Simulation summary

| Compound | Space group | Method | Result |
|---|---|---|---|
| LaFeCoAs2 | I-4m2 | r²SCAN | formation enthalpy -0.70 eV atom⁻¹ |
| Ba6MgPd | Amm2 | r²SCAN | nearest-neighbour Mg–Pd distance 2.69 Å; nearest-neighbour Ba–Pd distance 3.19 Å; nearest-neighbour Ba–Mg distance 3.61 Å; nearest-neighbour Ba–Ba distance 4.02 Å |
| Sr2Pd4In3 | Cmce | r²SCAN | principal EFG component Vzz at the Sr site 2.23 ×10²¹ V/m²; quadrupole asymmetry parameter for strontium 0.58; magnitude of CQ(Sr) 16.4 MHz; position of the highest-frequency peak in the strontium NQR spectrum 2.66 MHz |
| Sc4Ni3 | C2/m | r²SCAN | reflectance at 450 nm 44 %; reflectance at 550 nm 49 %; reflectance at 633 nm 49 %; reflectance at 650 nm 49 % |